Simulation summary

Ti2AlC MAX phase (P63/mmc) by linear response in r²SCAN -> total EPC strength 0.16
F10Hf2K4O2 (C2/m, no. 12) by HSE06 -> theoretical band-gap energy 6.22 eV
TiGe2O6 (C2/c) by Boltzmann equation in r²SCAN -> fractional contribution of intermode tunnelling to κph at room temperature from the phonon Boltzmann equation in r2SCAN 13.75 %, ratio of κL in the most conductive direction to that in the least conductive at room temperature (Boltzmann transport, r²SCAN) 1.96, smallest principal value of the lattice thermal conductivity tensor at room temperature from the Boltzmann transport equation with r²SCAN 2.48 W/m-K, mean ratio of phonon line width to phonon frequency at room temperature (DFT-BTE, r2SCAN) 2.74 %, average κL (r2SCAN, 300 K) 3.4 W/m-K
NaAu3Ga4S8 (Pbam) by r²SCANh -> static relative permittivity 9.5